First-principles data

the reaction cyclo[CH(SiH3)CHCHCHCH]* → cyclo[CH(SiH2)CHCHCHCH]* + H* on Si-terminated Mo3Si(110)
functional: rev-vdW-DF2
stretched Si-H bond length in the TS geometry (bond breaking): 2.25 Å
magnitude of the TS imaginary frequency with the slab atoms held fixed: 425 cm^-1
net Bader charge of the adsorbate at the transition state: -1.04 e
ZPE difference between transition state and initial state: -0.07 eV

bare Al(111), surface Al atom (bonded to 12 Al; 2.3 Å below the surface's top heavy atom; one of 16 alike)
functional: PBEsol ΔSCF on r²SCAN+rVV10 geometries
remark: its lab check passed, but had no case like this
Al 2p3/2 core-level binding energy relative to EF (calibrated against one experimental peak): 72.63 eV
ΔEB(Al 2p3/2) relative to the substrate line: -0.01 eV

supported Rh_3 cluster on bare GaN(10-10), unreacted with the surface
functional: rev-vdW-DF2
remark: the same calculation in r2SCAN+rVV10 missed its lab check; the heaped form may be barely stable, or a saddle
energy of the heaped or upright form less the flat-lying form: 1.81 eV

reaction W(C6H6)2* + O* → W(cyclo[CCHCHCHCHCH])(C6H6)* + OH* on W(110)
functional: harmonic transition-state theory on r²SCAN+rVV10//rev-vdW-DF2
remark: the same calculation in rev-vdW-DF2 missed its lab check on barriers
log10 of the forward rate constant in s⁻¹ at 200 °C, per site at unit coverages: -1.7
log10 of the forward rate constant in s⁻¹ at 300 °C, per site at unit coverages: 0.7
log10 of the forward rate constant in s⁻¹ at 400 °C, per site at unit coverages: 2.5
log10 of the site-normalized backward rate constant in s⁻¹ at unit coverages, 300 °C: -30.8

HF-adsorbed Si(100) (θ = 6.8 HF/nm², clean starting surface: p(2×2), buckled dimers), 1.18 nm² cell
functional: rev-vdW-DF2//r²SCAN+rVV10
remark: a rebuilt layer, which a real surface needn't reach; r2SCAN+rVV10 missed its lab check on level shifts
change in the vacuum level from the unmodified surface, with potentials aligned deep in the slab: 0.64 eV

bare TiN(100) slab, bis(cyclopentadienyl)dihydridomolybdenum adsorbed on a full inhibitor layer of butanethiol (bound by BuSH → C4H9S* + ½ H2; 5.6 per nm²), 1.78 nm² cell
functional: rev-vdW-DF2//r²SCAN+rVV10
remark: not checked against measurements; the reference layer relaxed to a lower form
ΔE_ads for the molecularly adsorbed state (negative = stable): -0.35 eV

free-standing (101) slab of polar orthorhombic (Pca21) Hf0.5Zr0.5O2 with 8 cation layers, polar axis c, Hf and Zr in alternate planes, with 1 × (O replaced by NH) on each face per 37 Å² cell
functional: r²SCAN on r²SCAN+rVV10 geometries
remark: not checked against measurements
total energy of the corresponding bulk phase relative to the bulk m-phase (P21/c): 54.6 meV per cation

bixbyite yttrium sesquioxide, Hf_Y, in its lowest form at each charge
functional: DD-r²SCAN
remark: not checked against measurements
relaxation volume in charge state 0: -5.1 Å³

bare Co(0001) surface, HfI4 adsorbed, 0.84 nm² cell
functional: transition-state theory on optB88-vdW//r²SCAN+rVV10
remark: not checked against measurements
kB T² d ln k_des/dT for molecular desorption at 250 °C: 3.75 eV
log10 of the rate coefficient for molecular desorption in s⁻¹ at 150 °C: -27.3
log10 of the rate coefficient for molecular desorption in s⁻¹ at 250 °C: -18.8
log10 of the rate coefficient for molecular desorption in s⁻¹ at 350 °C: -13.0
log10 of the rate coefficient for molecular desorption in s⁻¹ at 450 °C: -8.8

LaRu3B2 in P6/mmm, r2SCAN structure
functional: r²SCAN + Boltzmann transport with a constant relaxation time
remark: this method missed its lab check on Hall coefficients for a constant mean free path
weak-field ordinary Hall coefficient at 295 K with the magnetic field along the a axis: 1.34 ×10⁻¹⁰ m³/C
ordinary weak-field Hall coefficient at 295 K with the field along the c axis (negative for electron-like carriers): 0.309 ×10⁻¹⁰ m³/C
ordinary Hall coefficient R0 in the weak-field limit at 295 K, averaged over directions (negative for electron-like carriers): 0.997 ×10⁻¹⁰ m³/C

Ni2TaAl in Fm-3m
functional: DFT-r2SCAN
remark: not checked against measurements; the lattice has imaginary phonons at 295 K in one or more functionals
PDOS_Ni-d(EF)/ΣPDOS(EF): 51 %

Cl atom loss from the rearranged gas-phase ZrHCl3⁺ ion to give ZrHCl2⁺
functional: ωB97M-V//ωB97X-D3(BJ)
remark: not checked against measurements
0 K dissociation energy: 2.88 eV

wurtzite AlN doped with 25% Sc on the cation sites, stress-free, one quasi-random Al36Sc12N48 cell
functional: DFT-PBEsol
remark: the same calculation in r2SCAN+rVV10 missed its lab check
ion-clamped dielectric constant perpendicular to c: 5.20
ion-clamped dielectric constant parallel to c: 5.48

amorphous In-Ga-Zn oxide (In:Ga:Zn = 2:2:1), O atom (bonded to 2 In and 1 Ga at 1.83 to 2.12 Å), defect-free, quenched sample 4
functional: LAK on r²SCAN geometries
remark: such values missed their lab check; a learned potential made the glass
nuclear quadrupole coupling constant C_Q of ¹⁷O: 5.57 MHz

a-Si3N4 with 4.3 NH2/nm² and 4.3 NH/nm², reaction RuO4 → RuO4* (in which the surface's Si-N bond parts) at a full inhibitor layer of HCOOH (bound by HCOOH + NH2* → CHO2* + NH3; 4.3 per nm²), 1.16 nm² cell, gas at 10 Pa
functional: transition-state theory on HSE06-D3(BJ)//r²SCAN+rVV10
remark: not checked against measurements; from a constrained structure, not a true saddle; its edge-sharing tetrahedra may be unusually reactive; one patch of a glass that a learned potential made; other bonds change too; the slab has a lower form; with estimated vibrations
log10(k/s⁻¹) from the adsorbed state at 250 °C: -10.1

amorphous oxide of In and Ga in the atomic ratio 3:1, In atom (bonded to 6 O; 3.88 Å from the defect) at interstitial H (charge -1; as a hydroxyl; nearest metals In at 2.6 Å, In at 2.6 Å, In at 2.6 Å, In at 2.8 Å and In at 3.1 Å)
functional: DFT-r2SCAN
remark: such values missed their lab check, which had only other elements; a learned potential made the glass; it may ionize in a larger cell; metals trap two of the electrons, and in HSE06 such forms are almost never as stable as charge +1; includes a lasting rearrangement of the glass
C_Q(¹¹⁵In): -76 MHz
electric-field-gradient (EFG) asymmetry η: 0.84

loss of Cl⁻ from WCl5(OH) on gas-phase electron attachment to leave neutral WCl4(OH)
functional: ωB97M-V//ωB97X-D3(BJ)
remark: not checked against measurements; far from the other functionals
thermochemical onset at 0 K: -1.70 eV

pseudomorphic Pd on Re(0001)
functional: RPBE
remark: the same calculation in r2SCAN+rVV10 missed its lab check on wetting
Eb(1 ML) = (E_slab + N E_atom − EML/slab)/N: 3.70 eV
subsurface burial energy of the first monolayer, per atom (negative if burial is favored): 1.12 eV

[Hf(HO2)(O2)(OH)3(H2O)]²⁻ dianion in the aqueous phase, distorted pentagonal bipyramidal, singlet, ligand bound by 3 O, protonated at O; ligand, in any protonation state: peroxide
functional: ωB97M-V/SMD//B3LYP-D4 with no outer waters
lowest Wiberg bond order from Hf to the ligand's O: 0.46
highest Wiberg bond order from Hf to the ligand's O: 0.63
lowest Hf–OH Wiberg bond index: 0.56
max. WBI(Hf–OH): 0.67
Wiberg bond order between Hf and coordinated water: 0.25

first intermediate on the reaction profile for Si-O bond breaking in water with HF as the etchant (SiO2 represented by the SiF3-OSi(OH)F2 cluster), 3 further explicit waters, etchant at 1 mol/L, associative path; at this point: adduct
functional: ωB97M-V/SMD//B3LYP-D4
Si-O Wiberg bond order (bond to the leaving group): 0.64
intrinsic atomic orbital (IAO) charge on the Si center: 2.07 e
intrinsic atomic orbital (IAO) charge of the departing oxygen: -1.03 e

SiHOC(CF3)(CHC(CF3)(O)) adsorbed on Cu(111)
functional: rev-vdW-DF2
remark: this method missed its lab check
formation energy with gas-phase H2O, CH4, SiH4, HF and H2 molecules as reference: 8.87 eV

isolated Ru adatom at the A step of stepped Ru(0001), the step having a square microfacet and Zn in every third edge site
functional: DFT-PBEsol
remark: the adatom is metastable, as it's lower once it enters or rearranges the surface; the added element's arrangement is assumed
nearest-neighbor Ru distance at the step foot: 2.45 Å
q_Bader at the step foot: -0.04 e
absolute Hirshfeld spin magnetic moment at the base of the step: 0.00 μB

aminated monoclinic HfO2 (001), bearing 3.8 bridging NH2 per nm² and 3.8 bridging OH per nm², etch step *Hf + *NH2 + HBr(g) → *Hf-Br + NH3(g) (HBr turning NH2 into NH3), 1.06 nm² cell
functional: r²SCAN+rVV10
remark: not checked against measurements; a better way to the gas may need less; the surface is metastable, as it has a lower form
reaction energy of the product desorption step: 1.24 eV

an adlayer of AlCl on Al/Sc-terminated Al3Sc(111), 1.16 nm² cell
functional: optB88-vdW//rev-vdW-DF2
remark: not checked against measurements
mean energy of adsorption per adsorbed species at 0.9 nm⁻² (more negative = stronger binding, zero = unbound): -1.95 eV
mean energy of adsorption per adsorbed species at 10.3 nm⁻² (more negative = stronger binding, zero = unbound): -1.90 eV